Simulation summary

With r²SCAN+rVV10, we obtain for a (20-21) slab of magnesium gallium germanide Mg6GaGe2 (P-62m) a surface energy σ of 0.92 J m-2.

With r²SCAN+rVV10, we obtain for the rubidium magnesium fluoride Rb4MgF6 (R-3c) a bulk modulus K of 35 GPa.